First-principles data

When the gas-phase dissociation GaMe2(OH)⁻ → GaMe(OH) + CH3⁻ is calculated with ωB97M-V//ωB97X-D3(BJ) (remark: not checked against measurements; the ion is at best metastable), the energy change on dissociation at 0 K is 3.02 eV.
When B_As in ordered In0.75Al0.25As in P-43m, cubic (chemically ordered alloy) is calculated with HSE06 hybrid DFT, the d_min(B–Al), q = -1 is 2.12 Å, the boron displacement from the lattice site in the -1 charge state is 0.10 Å, the d_min(B–Al), q = -2 is 2.10 Å and the boron displacement from the lattice site in the -2 charge state is 0.04 Å.
We ran HSE06 ΔSCF on r²SCAN+rVV10 geometries on a surface Si atom (bonded to H and 2 Si, and to C of the adsorbate; 1.4 Å below the adsorbate-free surface's top heavy atom) beside reacted CF3COOH (inserted into a surface Si-Si bond) on (OH + H)/Si(100)-(2×1) (one pair per dimer, all OH on one side of the row) (adsorption density 0.85 nm⁻²) (remark: other products may be lower) and found that its Si 2p3/2 core-level binding energy (CLBE, from the surface's pre-adsorption vacuum level, aligned to one measured peak) is 104.32 eV and its Si 2p3/2 core-level shift with respect to the substrate line is 0.64 eV.
We ran r²SCAN+rVV10 on the reaction Ru(chd)(CO)3 → Ru(chd)(CO)2* + CO* (Ru(chd)(CO)3 = tricarbonyl(1,3-cyclohexadiene)ruthenium) at a full inhibitor layer of ethanol (bound by EtOH → C2H5O* + ½ H2; 5.7 per nm²), less one molecule per cell, on bare Ru(0001) (1.57 nm² cell) (remark: not checked against measurements; the inhibitors move aside, over an unknown barrier; the top may be a constrained point on the way into the layer) and found that its ETS − E(separated reactants) is 0.18 eV and its ΔETS, inhibited minus uninhibited surface, each at its best site is 4.25 eV.
When Be on In's site next to interstitial H in zinc-blende InP in F-43m (charge 0, C3v symmetry) is calculated with RPBE at r²SCAN's lattice (remark: further local modes may be missing), the bond length r(H–P) at the defect centre (64-site cell, one-point Brillouin-zone sampling) is 1.430 Å and the bond length r(Be–H) at the defect centre (64-site cell, one-point Brillouin-zone sampling) is 2.007 Å.
When Hg_Ga in GaN (gallium mononitride) (defects of charge -1 at 1 × 10²⁰ cm⁻³, no scattering by free electrons or holes) is calculated with HSE06 (partly with r²SCAN force constants) + T-matrix and Boltzmann transport (remark: the same calculation in r2SCAN missed its lab check on dopants that give free carriers; the defect's scattering is probably a little low; from a small supercell, whose images affect the defect strongly), the mode-averaged phonon-defect scattering rate at ν = 1 THz is 0.34 ns⁻¹, the mode-averaged phonon-defect scattering rate at ν = 1.5 THz is 4.5 ns⁻¹, the mode-averaged phonon-defect scattering rate at ν = 2 THz is 180 ns⁻¹, the mode-averaged phonon-defect scattering rate at ν = 3 THz is 49 ns⁻¹, the mode-averaged phonon-defect scattering rate at ν = 4 THz is 33 ns⁻¹ and the mode-averaged phonon-defect scattering rate at ν = 6 THz is 53 ns⁻¹.
When the gas-phase ion-pair dissociation e⁻ + GeCl2Br2 → GeClBr2⁺ + Cl⁻ + e⁻ is calculated with r²SCAN-D4//ωB97X-D3(BJ) (remark: not checked against measurements), the thermochemical onset at 0 K is 8.34 eV.
We ran r²SCAN+rVV10//rev-vdW-DF2 on loss of one Br atom from adsorbed AlBrI3 to the surface, forming AlI3* and Br*, on Al-terminated Al3Ti(110) (remark: the same calculation in rev-vdW-DF2 missed its lab check) and found that its ETS − EIS, with the adsorbed reactant as initial state is 0.95 eV.
When monoclinic HfO2, space group P21/c, doped with calcium (3.12% of cation sites) and containing 1.56% compensating oxygen vacancies (epitaxially strained to the (111) plane of the polar phase at -1% biaxial strain, in its own lowest-energy orientation, single Hf31CaO63 SQS) is calculated with r2SCAN meta-GGA (remark: not checked against measurements; the monoclinic phase is strongly distorted), the min(apc, bpc, cpc) is 5.053 Å, the intermediate pseudocubic lattice constant is 5.164 Å and the longest pseudocubic lattice constant is 5.387 Å.
We ran rev-vdW-DF2 on the sublimation 1/2 Zn2(C6H12NS2)4(s) → ZnC12H24N2S4(g) (C6H12NS2 has SMILES CCN(C(=S)[S-])C(C)C) (molecular crystal, space group P21/c, 2 formula units per primitive cell) (remark: this method missed its lab check on differences between like compounds) and found that its vibrational zero-point energy of the vapour relative to the solid is -1.7 kJ/mol.
We ran LAK on r²SCAN geometries on an In atom (bonded to 6 O at 2.12 to 2.22 Å) in InGaZnO4 (amorphous, low density, 5.53 g/cm³) (quenched sample no. 6, free of defects) (remark: such values missed their lab check, which had only other elements; a learned potential made the glass) and found that its C_Q (e²qQ/h) of ¹¹⁵In is 140 MHz.
When La on Zr's site in HfZrO4 in Pc (polar orthorhombic phase, Hf and Zr in alternate (001) planes, charge +1, spin 1, about C1 symmetry, nucleus: Hf with 7 O at 2.02 to 2.31 Å, 5.14 Å from the atom with the most spin) is calculated with r²SCAN on HSE06 geometries (remark: a lower, rearranged state exists; the defect's images may have set the spin's place), the spin density integrated over the atom's Voronoi cell is -0.011 electrons.
When an O atom (bonded to 2 H, and to Al of the surface; donating an H bond to O) of intact adsorbed H2O on amorphous Al2O3 surface at a coverage of 7.2 OH per nm² (adsorption density 0.90 nm⁻²) is calculated with r²SCAN on r²SCAN+rVV10 geometries (remark: one small patch, and a learned potential made the glass; the surface is metastable, as it has a lower form), the ground-state q_Bader(O) is -1.36 e, the final-state partial charge on O from Bader analysis, including the charge of the core hole is -1.01 e and the Bader electrons gained by the adsorbate upon core-hole creation (overestimates the charge transfer) is 0.19.
When F-atom loss on electron ionization of gaseous TaF5(PH3) (products: TaF4(PH3)⁺ + F + 2 e⁻) is calculated with r²SCAN-D4//ωB97X-D3(BJ) (remark: not checked against measurements), the thermochemical onset at 0 K is 12.77 eV.
We ran r²SCAN+rVV10 on the etch step (*O)2SiF2 + H2O(g) + H2O(g) → (*O)SiF2(OH) + *OH + H2O(g) (H2O breaking the Si-O back bond, with a second H2O as the proton's relay; once the site has reacted with 1 HF) on (101) surface of α-cristobalite SiO2 with a single-silanol density of 4.9 nm⁻² (in-plane cell area of 1.63 nm²) (remark: the saddle covers only a later part of the step; the saddle covers only part of the step; charges from the smooth valence density) and found that its net Bader charge on the Si atom involved in the reaction at the transition state is 3.27 e.
When an isolated Ca⁰–Pt⁰ atom pair (unrestricted formalism, lowest electronic state obtained) is calculated with scalar-relativistic r²SCAN, the net number of unpaired electrons at 0.3 Å is 2, the net number of unpaired electrons at 0.35 Å is 2, the net number of unpaired electrons at 0.4 Å is 2, the net number of unpaired electrons at 0.45 Å is 2, the net number of unpaired electrons at 0.5 Å is 2 and the net number of unpaired electrons at 0.6 Å is 2.
We ran RPBE//rev-vdW-DF2 on the reaction MoOF3* → MoOF2* + F* on Mo(110) precovered with 10.7 O per nm² (1.12 nm² cell) (remark: this method puts whole depositions too far uphill; the layer rearranges into a higher form than its reference, and a lower one may exist; an adsorbed state may be short-lived; the layer has a lower arrangement that the search missed) and found that its reaction energy with each species adsorbed separately is -0.29 eV.
When decomposition of surface-bound CH3I to CH3* and I* on Ru/Si-terminated CsCl-type RuSi (110) is calculated with harmonic transition-state theory on RPBE//rev-vdW-DF2, the base-10 logarithm of the forward reaction rate constant in s⁻¹ at 200 °C is 1.8, the base-10 logarithm of the forward reaction rate constant in s⁻¹ at 300 °C is 3.7, the base-10 logarithm of the forward reaction rate constant in s⁻¹ at 400 °C is 5.0, the log10 kb (s⁻¹ per site, unit coverages) at 300 °C is -2.2 and the log10 of the fraction of gas-phase collisions with the surface that lead to reaction at 300 °C is -10.8.
When polar orthorhombic Hf0.5Zr0.5O2 (space group Pca2₁) ((111)-oriented film at +3% biaxial strain, single Hf16Zr16O64 special quasirandom structure, lowest unconstrained polarization-switching path found for 32 formula units) is calculated with HSE06 on r²SCAN+rVV10 geometries, the calculated VBM–CBM gap (at the transition state) is 5.79 eV.
When m-Hf0.5Zr0.5O2 (space group P21/c) with substitutional Y at 6.25% and Ge at 3.12% of cation sites plus charge-compensating vacancies at 1.56% of O sites (cell and ions relaxed to zero stress, single Zr15Hf14Y2GeO63 SQS cell) is calculated with HSE06 hybrid DFT (remark: not checked against measurements), the calculated VBM–CBM gap (counting any defect levels) is 5.39 eV.
When the TaOBr⁺ + Br dissociation pathway of isolated TaOBr2⁺ is calculated with ωB97M-V//ωB97X-D3(BJ) (remark: not checked against measurements), the energy change on dissociation at 0 K is 3.82 eV.
We ran LAK on r²SCAN geometries on an O atom (bonded to 1 In and 2 Ga; 3.14 Å from the defect) at interstitial H (charge -1; as H on metal; nearest metals In at 1.9 Å, In at 1.9 Å, Ga at 2.7 Å, Zn at 3.0 Å and Zn at 3.0 Å) in amorphous phase of In-Ga-Zn-O with 3:1:1 cation stoichiometry (remark: such values missed their lab check; a learned potential made the glass; usually not the lowest form at this charge; includes a lasting rearrangement of the glass) and found that its nuclear quadrupole coupling constant C_Q of ¹⁷O is 3.38 MHz.
We ran r²SCAN+rVV10 on SiMe3(OEt) adsorbed on bare monoclinic WO3(001) (0.92 intact molecules per nm²) (remark: at best metastable, as a reacted form is lower in r2SCAN+rVV10) and found that its adsorbate charge state from Bader charge analysis (net charge, electron gain negative) is 0.07 e and its shift in the local vacuum level above the surface upon adsorption is -0.76 eV.
When the Σ3 (111) twin boundary in B20 CoSi is calculated with LDA + Landauer transport (remark: the same calculation in r2SCAN missed its lab check on pure metals' clean boundaries; sensitive to the cell, as the crystal has few channels; may not be converged; its magnetic state is unsure), the spin-up areal resistance is 42.3 fΩ m² and the RA of the spin-down channel alone is 50.5 fΩ m².
We ran DFT (PBEsol) on LaPd2Ga3 in P6/mmm, hexagonal (r2SCAN-optimized geometry) and found that its ballistic conductance per unit area across the (0001) plane is 0.446 ×10¹⁵ S/m², its ballistic conductance per unit area across the (10-10) plane is 0.637 ×10¹⁵ S/m², its ballistic conductance per unit area across the (11-20) plane is 0.653 ×10¹⁵ S/m² and its ballistic conductance per unit area across the (10-11) plane is 0.605 ×10¹⁵ S/m².
We ran PBE0-D3(BJ)//ωB97X-D3(BJ) on the gas-phase dissociative electron attachment e⁻ + Hf(MeCp)2(OMe) → Hf(MeCp)2 + OCH3⁻ (remark: not checked against measurements; a ground state's spin is unsure) and found that its thermochemical onset at 0 K is 3.50 eV.
We ran TASK on r²SCAN geometries on Bi-substituted SiGe (F-43m, 3.12% Bi occupancy on the Si site, 7.3×10²⁰ cm⁻³) (long-range-ordered alloy, regularly spaced neutral dopants, constrained to the pristine r2SCAN cell, no SO coupling) (remark: not checked against measurements) and found that its conduction valley offset ΔEL from the band edge (undoped host) is 0.541 eV and its dopant-induced change in the L-valley offset from the conduction band edge is 0.017 eV.
When Ce-doped polar orthorhombic HfO2 (Pca2₁) with Ce on 12.5% of cation sites (stress-free, one Hf28Ce4O64 SQS, monodomain, 1 = long axis, 3 = polarization direction with fluorite as the nonpolar reference) is calculated with HSE06 hybrid DFT (remark: not checked against measurements), the stiffness tensor element c11 is 346 GPa, the stiffness tensor element c22 is 407 GPa, the stiffness tensor element c33 is 401 GPa, the stiffness tensor element c23 is 138 GPa, the stiffness tensor element c13 is 107 GPa and the stiffness tensor element c12 is 139 GPa.
When I loss from SiI2N(C(CH3)(NCH(CH3)2))(CH(CH3)2)* to give SiIN(C(CH3)(NCH(CH3)2))(CH(CH3)2)* and I* on Ni-terminated δ-Ni2Si(100) (cell with b < a < c) is calculated with rev-vdW-DF2 (remark: not checked against measurements), the reaction energy with each species adsorbed separately is -1.25 eV.
When a stack of α-In2Se3 (fourfold side down), α-In2Se3 (fourfold side up) and α-In2Se3 (fourfold side down) (bottom to top) in AbBcA CbAaC BcCaB stacking (stacking listed bottom to top, anions in uppercase) is calculated with HSE06 on r²SCAN+rVV10 geometries (remark: not checked against measurements), the calculated VBM–CBM gap is 1.20 eV.
We ran rev-vdW-DF2//r²SCAN+rVV10 on the reaction Ru(tmm)(CO)3 → Ru(tmm)(CO)2* + CO* (Ru(tmm)(CO)3 = tricarbonyl(trimethylenemethane)ruthenium) at a full inhibitor layer of butanethiol (bound by BuSH → C4H9* + S* + ½ H2; 2.7 per nm²), less one molecule per cell, on clean tungsten (110) surface (supercell area of 1.48 nm²) (remark: not checked against measurements; an unconfirmed saddle; the inhibitors move aside, over an unknown barrier) and found that its ETS − E(separated reactants) is -2.56 eV, its activation barrier relative to the adsorbed state is 0.95 eV and its ΔETS, inhibited minus uninhibited surface, each at its best site is 2.36 eV.
When Ru in place of one Ni atom 1.7 Å below the Ni/Si-terminated NiSi(111) surface (axes b < a < c) is calculated with BEEF-vdW on rescaled rev-vdW-DF2 geometries (remark: the same calculation in rev-vdW-DF2 missed its lab check on pure metals), the reaction energy for substituting Ru for Ni, consuming solid Ru and forming ferromagnetic solid Ni is -0.16 eV and the E_seg (vs. equivalent site 4.0 Å deep, negative when this site is preferred) is -0.18 eV.